Task: estimate the DD-PBE0 on HSE06 geometries result for the Rhᵢ defect in α-aluminum oxide (charge +1, spin 1, about S6 symmetry, nucleus: Al with 6 O at 1.85 to 1.97 Å, 6.61 Å from the atom with the most spin, mean of 6 alike).
Answer: e²qQ/h of ²⁷Al 2.16 MHz and Voronoi atomic spin population ρ 0.000 electrons